{"compound": "Ru3PtPd2Si3", "space_group": "Pm", "system": "neutral Ru vacancy (next to 3 Pd, 2 Pt, 3 Ru and 5 Si), 36-atom cell", "method": "r²SCAN", "density of states within about 0.4 eV of the Fermi level [states/eV per atom]": 0.604}
{"compound": "tetragonal NiHfSi2", "space_group": "P4/nmm", "system": "(100) surface, 14.6 Å thick", "method": "TM", "remark": "doubtful: it includes the strain energy of another functional's geometry", "surface energy [J/m2]": 2.4}
{"compound": "tetragonal AlGaSrS4", "space_group": "P4/nbm", "system": "tin dopant on an aluminum site (Sn_{Al}), substituted fraction x = 1/4", "method": "r2SCAN+rVV10", "substitution energy [eV]": 3.7}
{"compound": "1T-ZrTe2", "system": "yttrium dopant on a zirconium site (Y_{Zr}), substituted fraction x = 1/9", "method": "LDA", "density of states within about 0.4 eV of the Fermi level [states/eV per atom]": 0.289}
{"compound": "Sb2SSeTe", "system": "neutral antisite selenium on the sulfur sublattice (Se_{S}) (site 2 of 2) in a sheet, vs. pure elements, 20 atoms/cell", "method": "PBEsol", "formation energy [eV]": 0.1}
{"compound": "monoclinic Al3Ga4InN8", "space_group": "Pm", "system": "oxygen dopant on a nitrogen site (O_{N}) (site 3 of 8), substituted fraction x = 1/16", "method": "PBEsol+D3(BJ)", "calculated widest gap near the Fermi level [eV]": 1.464, "calculated gap between filled and empty levels [eV]": 0.000}
{"compound": "rhombohedral SnInNi3Se2", "space_group": "R-3m", "system": "neutral antisite tin on the nickel sublattice (Sn_{Ni}), vs. pure elements, 28 atoms/cell", "method": "optB88-vdW", "remark": "doubtful: it includes the strain energy of another functional's geometry", "formation energy [eV]": 2.7}
{"compound": "tetragonal Co2SrPAs", "space_group": "I4mm", "method": "rMS-RPBEl", "density of states within about 0.2 eV of the Fermi level [states/eV per atom]": 0.640, "spin polarisation near the Fermi level [%]": 37.63, "largest spin moment on one atom [μB]": 0.373}
{"compound": "rhombohedral TiCaO3", "space_group": "R-3", "system": "neutral oxygen monovacancy (V_{O}), supercell of 40 atoms", "measured": "undoped TiCaO3 (orthorhombic, Pnma): band gap = 3.6 eV", "method": "LDA", "calculated widest gap near the Fermi level [eV]": 2.796, "calculated gap between filled and empty levels [eV]": 0.789}
{"compound": "orthorhombic VTi3C3", "space_group": "Cmcm", "system": "tantalum dopant on a titanium site (Ta_{Ti}) (site 2 of 2), substituted fraction x = 1/12", "method": "r²SCAN", "substitution energy [eV]": 0.1}
{"compound": "monoclinic Zn2Cd3MgO6", "space_group": "Cm", "system": "gallium dopant on a cadmium site (Ga_{Cd}) (site 1 of 3), substituted fraction x = 1/6", "method": "r²SCAN", "lattice constant a [Å]": 17.64, "lattice constant b [Å]": 3.384, "lattice constant c [Å]": 5.463, "mean distance from the doped site to its 4 nearest neighbours [Å]": 1.886, "change in volume per atom [%]": -1.573}
{"compound": "tetragonal AgPt12Mg3", "space_group": "P4/mmm", "method": "r²SCAN", "lattice constant a [Å]": 3.950, "lattice constant c [Å]": 15.68}
{"compound": "Fe5Co4Ni", "space_group": "P4/m", "method": "LDA", "density of states within about 0.4 eV of the Fermi level [states/eV per atom]": 1.144, "spin polarisation near the Fermi level [%]": -66.09, "largest spin moment on one atom [μB]": 2.608}
{"compound": "rhombohedral AgIr3Sc4", "space_group": "R-3m", "system": "(11-20) surface, 9.1 Å thick", "method": "HSE06", "calculated band gap [eV]": 0.0}
{"compound": "monoclinic ZnAu8Hf2", "space_group": "C2/m", "system": "neutral antisite gold on the hafnium sublattice (Au_{Hf}), supercell of 33 atoms", "method": "vdW-DF3-opt1", "density of states within about 0.4 eV of the Fermi level [states/eV per atom]": 0.323}
{"compound": "rhombohedral Ti3Al4C6", "space_group": "R-3m", "system": "neutral carbon monovacancy (V_{C}) (next to 3 Al and 3 Ti), supercell of 52 atoms", "method": "HSEsol", "density of states within about 0.4 eV of the Fermi level [states/eV per atom]": 0.135}